- alpha-alumina, Ca-C pair (CaAl–CAl), most favourable atomic arrangement for each defect charge: HSE06 hybrid DFT (remark: not checked against measurements) relaxation volume in charge state -2 with the Fermi level at the valence band maximum 17.1 Å³, relaxation volume at charge -2, Fermi level at the bottom of the conduction band 0.7 Å³, linear strain dependence of the formation energy under in-plane biaxial tension on (001), defect charge -2, Fermi level pinned at the valence band edge -708 meV/%, minimum ∂E_form/∂ε over orientations, uniaxial tension along [100] with lateral relaxation, charge state -2, Fermi level at Ev -354 meV/%, maximum strain derivative of the defect formation energy over orientations, uniaxial tension along [100], charge state -2, Fermi level at the VBM -173 meV/%
- amorphous-phase InGaZnO4, O atom (bonded to 1 In, 1 Ga and 2 Zn; 3.50 Å from the defect) at an O vacancy with one H 4.0 Å away (charge -1; as H on metal; the missing O was bonded to 1 In, 1 Ga and 1 Zn; the metals nearest to the vacant site are Ga at 1.4 Å, In at 1.7 Å, Zn at 2.2 Å, Zn at 3.3 Å and In at 3.5 Å): r2SCAN meta-GGA (remark: not checked against measurements; a learned potential made the glass; metals trap two of the electrons, and in HSE06 such forms are almost never as stable as charge +1; without the cell's charged background, about 0.2 eV higher per unit of positive charge; with the core hole its sign may differ) ΔEB(O 1s, initial state) with respect to the pristine-film O average -0.16 eV, O 1s BE shift (initial state only, same atom, defective minus pristine) -0.08 eV
- the intermediate in the aqueous cleavage of the In-As bond of In(OH)2(H2O)-AsH2 (a cluster model of InAs) by acid hydrolysis with H3O⁺, 2 further explicit waters, etchant at 1 mol/L, hydrolysis; at this point: with the bond whole and no new group other than water on the metal: ωB97M-V/SMD//B3LYP-D4 WBI(In–As_leaving) 0.62, net atomic charge of the indium centre from intrinsic atomic orbitals 1.49 e, IAO charge q(As) of the leaving atom 0.34 e
- Mo (molybdenum) (Im-3m, no. 229), (100) cleavage with Se replacing Mo atoms at the fracture plane, 2.52 Se atoms/nm² (1 per 4 primitive surface cells), charge-neutral supercell, cleaved between atomic layers 1.58 Å apart: r2SCAN+rVV10 on r2SCAN geometries (remark: the same calculation in r2SCAN missed its lab check; r2SCAN probably overstates the clean faces' magnetism) change in relaxed cleavage energy per selenium atom (energy of segregation from the crystal to the cleaved surface, negative means embrittlement) -3.25 eV, relative change in relaxed W_sep vs. the pure crystal -17.5 %
- rupture of the In–O linkage of In(OH)2(H2O)–OSi(OH)3 (a molecular model of indium silicate) on reaction with HCl in water, extra explicit H2O: 3, etchant: 1 M and pre-associated, path: alternative to the lowest found, first step: metal binds the incoming group: ωB97M-V/C-PCM//B3LYP-D4 (remark: this method missed its lab check; the metal has fewer neighbors than in many solids, so may react far more easily than its film; the metal may hold too few waters; ωB97M-V's barriers on metals are below measured ones; forms with a further bridge, which can be much lower, were left out) largest free energy barrier at 25 °C measured from the reactants or any preceding minimum 35.5 kJ mol⁻¹
- m-HfO₂, substitutional Tc impurity at the Hf site, charge 0, spin 3/2, about C1 symmetry, nucleus: Tc with 6 O at 1.93 to 2.16 Å, part of the defect and with the most spin: PBEsol on HSE06 geometries site spin magnetisation (Voronoi-cell integration) 2.275 electrons
- VSi2 (P6222), Br migration by the interstitial mechanism, at rest Br takes a site of Si and pushes that atom out, in the fastest direction, within the (001) plane, under 1 bar of Br2, as if the solution stayed dilute and no compound formed: RPBE + harmonic transition-state theory on rescaled r2SCAN geometries and vibrations (remark: not checked against measurements; the lowest interstitial has a host atom off its site, which may take a high barrier to reach; in the undisturbed crystal it would dissolve less, bind to vacancies much more strongly and perhaps move faster; the small cell strains the saddle, raising its energy) log₁₀ of the permeability Φ (atoms m⁻¹ s⁻¹) at 100 °C -111.1, log₁₀ of the permeability Φ (atoms m⁻¹ s⁻¹) at 400 °C -54.3, log₁₀ of the permeability Φ (atoms m⁻¹ s⁻¹) at 800 °C -27.8
- amorphous mixed oxide of indium, gallium and zinc in the atomic proportions 1:3:2, O atom (neighbours Ga at 1.93 Å (which has 5 O), Ga at 1.99 Å (5 O), Ga at 2.03 Å (4 O), In at 2.28 Å (5 O); 2.35 Å from the defect) at an O vacancy (charge 0; the missing O was bonded to 1 In and 2 Ga; nearest metals Ga at 1.6 Å, Ga at 1.8 Å, In at 2.5 Å, Ga at 3.0 Å and Zn at 3.2 Å): LAK with a full core hole on r2SCAN geometries (remark: such values missed their lab check; a learned potential made the glass) chemical shift of the O K absorption edge onset vs. the same atom with the defect absent -0.58 eV, shift in the center of gravity of the O K-edge absorption relative to the same atom without the defect -0.42 eV
- N on O's site near the interface of Al2O3 on Al0.25Ga0.75N(0001), 1.0 Å into the amorphous Al2O3 from interface 1, the Ga face, (0001), of Al0.25Ga0.75N against Al2O3, at a site bonded to 2 Al + 1 Ga: HISS (remark: one site in one model; a nearby site is lower; a lower state of another sort isn't counted; includes a wider rearrangement of the stack; not converged with the cell's size; the same calculation in HSE06 missed its lab check) U_eff = E(q+1) + E(q−1) − 2E(q) at q = +3 0.24 eV, U_eff = E(q+1) + E(q−1) − 2E(q) at q = +2 0.97 eV
- hexagonal lanthanum oxide (P-3m1, no. 164), La-site C (CLa), total magnetic moment 0 μB for q = +1 and 1 μB for q = 0: r2SCAN meta-GGA (remark: one charge is never the lowest (negative U)) offset ΔQ of the potential energy curve minima for charge states +1 and 0 3.17 amu^½ Å, largest shift in atomic position between the relaxed +1 and 0 charge states 0.18 Å
- gas-phase reaction CpIn + HCl → InCl + C5H6: r2SCAN-D4//ωB97X-D3(BJ) (remark: the same calculation in ωB97M-V missed its lab check on activation energies) enthalpy of the singlet transition state relative to the separated reactants at 298 K 18.4 kJ mol⁻¹
- α-cristobalite SiO2(101) with 4.9 single silanols per nm², C atom (in a molecule with no bond to the surface; bonded to 3 H and C) of intact adsorbed RuCpEt(CO)2, coverage 0.61 per nm²: r2SCAN+rVV10 minimum bond distance r_min(C–H) 1.09 Å, maximum C–H bond length 1.10 Å, r(C-C) 1.52 Å, height above the topmost non-hydrogen atom of the adsorbate-free surface 5.6 Å
- a-InZnO (In:Zn = 1:5), Zn atom (with a share of the trapped electrons; neighbours O at 1.97, 2.04 and 2.16 Å; nearest metal In at 2.61 Å; 3.68 Å from the defect) at an O vacancy holding one H (charge -1; as H on metal; the missing O was bonded to 2 In and 2 Zn; nearest metals Zn at 1.8 Å, In at 2.3 Å, In at 2.4 Å, Zn at 2.7 Å and Zn at 3.6 Å): LAK ΔSCF on r2SCAN geometries (remark: not checked against measurements; a learned potential made the glass; it may ionize in a larger cell; metals trap two of the electrons, and in HSE06 such forms are almost never as stable as charge +1; without the cell's charged background, about 0.2 eV higher per unit of positive charge) Zn 2p core-level shift (CLS) from the mean Zn binding energy in the pristine film -0.04 eV
- rhombohedral Sb2Te3 (R-3m), interstitial Ar: r2SCAN+rVV10 Q_Bader(Ar), q = 0 -0.11 e
- 4H-SiC (P63mc), interstitial Ta, 4H polytype, charge +2, spin 1/2, about Cs symmetry, nucleus: C with 4 Si at 1.86 to 2.06 Å and 1 Ta at 2.19 Å, 2.19 Å from the atom with the most spin, mean of 2 alike: r2SCAN on HSE06 geometries (remark: in a test radical the isotropic part was over 25% off the all-electron value) isotropic HFCC for ¹³C 5.00 MHz, b(¹³C) (where A∥ = a + 2b) 5.49 MHz
- amorphous mixed oxide of indium, gallium and zinc in the atomic proportions 4:1:1, O atom (bonded to 3 In and 1 Zn at 2.11 to 2.18 Å), quenched sample no. 7, free of defects: HSE06 on r2SCAN geometries (remark: such values missed their lab check; a learned potential made the glass) ¹⁷O QCC (C_Q) -1.76 MHz